PBE run on ordered Cd0.5Zn0.5O (No. 156), (11-20) face, 6.9 Å thick finished: surface energy = 0.6 J/m²